Computed values

We ran r2SCAN on Cu₆NiPt₁₂ [R3̄, #148] and found that its N(E_F) including spin-orbit coupling is 0.82 per eV per atom and its cohesion energy calculated with SO coupling is 4.83 eV/atom.
We ran r²SCAN+rVV10 on FrGaP [Immm, #71] and found that its N(E_F) including spin-orbit coupling is 0.26 per eV per atom.
We ran r2SCAN on Sr2Ni3PtSn4 [P-4m2] and found that its N(E_F) including spin-orbit coupling is 0.52 per eV per atom.
We ran r2SCAN on Ca₃Ce₂P₆Pa [C2/m, #12] and found that its N(E_F) including spin-orbit coupling is 0.87 per eV per atom.
We ran r2SCAN on Au₃SnSr₄ [Pmm2, #25] and found that its N(E_F) including spin-orbit coupling is 0.66 per eV per atom.
When La2MgIr4Ga3 [P-4m2] is calculated with r2SCAN, the N(E_F) including spin-orbit coupling is 0.45 per eV per atom.
When Ca₃In₁₂Sn [P4/mmm, #123] is calculated with r2SCAN, the N(E_F) including spin-orbit coupling is 0.46 per eV per atom.
When AgGaPu [P6̄m2, #187] is calculated with r2SCAN, the N(E_F) including spin-orbit coupling is 0.70 per eV per atom.
We ran r2SCAN on CuS₄SnZr [Imma, #74] and found that its N(E_F) including spin-orbit coupling is 0.30 per eV per atom.
When AuScSnTe3 [Cmcm] is calculated with r²SCAN+rVV10, the N(E_F) including spin-orbit coupling is 0.11 per eV per atom.
We ran r2SCAN on Hf₆NbSn₂ [P6̄2m, #189] and found that its N(E_F) including spin-orbit coupling is 0.52 per eV per atom.
When Au₃Ca₂ [P4/mbm, #127] is calculated with r2SCAN, the N(E_F) including spin-orbit coupling is 0.35 per eV per atom.
When HfPt₉Zn₂ [P4/mmm, #123] is calculated with r2SCAN, the N(E_F) including spin-orbit coupling is 0.74 per eV per atom and the cohesion energy calculated with SO coupling is 5.23 eV/atom.
When InNp₃Rb₄S₈ [R3̄m, #166] is calculated with r²SCAN+rVV10, the N(E_F) including spin-orbit coupling is 0.23 per eV per atom.
We ran r2SCAN on La2PtAl6Si4 [R-3m] and found that its N(E_F) including spin-orbit coupling is 0.25 per eV per atom and its cohesion energy calculated with SO coupling is 4.68 eV/atom.
We ran r2SCAN on Au2Zn4Ga [C2/m] and found that its N(E_F) including spin-orbit coupling is 0.24 per eV per atom.
When Nb₅PdTa₄ [P4/mmm, #123] is calculated with r2SCAN, the N(E_F) including spin-orbit coupling is 1.09 per eV per atom.
When Sn₂ZnZr₈ [C2/m, #12] is calculated with r2SCAN, the N(E_F) including spin-orbit coupling is 1.12 per eV per atom.
When Na₂PaPuS₄ [P2/m, #10] is calculated with r2SCAN, the N(E_F) including spin-orbit coupling is 0.36 per eV per atom.
We ran r2SCAN on AuCu₂Ge [Pnma, #62] and found that its N(E_F) including spin-orbit coupling is 0.27 per eV per atom.
We ran r²SCAN+rVV10 on Bi₅TiY₃ [P6₃/mcm, #193] and found that its N(E_F) including spin-orbit coupling is 0.36 per eV per atom.
When Au₄Ca₃La₃ [Amm2, #38] is calculated with r2SCAN, the N(E_F) including spin-orbit coupling is 0.88 per eV per atom.
We ran r2SCAN on Au2GaSb [R3m] and found that its N(E_F) including spin-orbit coupling is 0.35 per eV per atom.
When Co₃Ni₃Te₈ [R3̄m, #166] is calculated with r2SCAN, the N(E_F) including spin-orbit coupling is 0.42 per eV per atom.